| Compound | Symmetry | Theory | Volume [Å3/atom] |
|---|---|---|---|
| K2Li2SeTe | P4mm | HSE06 hybrid DFT | 27.2 |
| Al1 Lu1 Si2 | No. 164 | r2SCAN meta-GGA | 18.7 |